crystal  symmetry  system  functional  remark  result
monoclinic ZrO2  P21/c, no. 14  manganese on the zirconium site, charge -2, spin 5/2, about C1 symmetry, nucleus: Zr with 7 O at 1.97 to 2.33 Å, 3.85 Å from the atom with the most spin  r2SCAN on HSE06 geometries  not checked against measurements  ⁹¹Zr quadrupole coupling constant C_Q -21.7 MHz
ordered Hf0.5Zr0.5O2  Pc, no. 7  hydrogen in an interstitial position complexed with tungsten on the hafnium site, polar orthorhombic phase, Hf and Zr in alternate (001) planes, charge 0, spin 1/2, about C1 symmetry, nucleus: Zr with 7 O at 2.04 to 2.26 Å, 3.49 Å from the atom with the most spin  DFT-HSE06  not checked against measurements  ⁹¹Zr quadrupole coupling constant C_Q 21.9 MHz; EFG asymmetry parameter η 0.78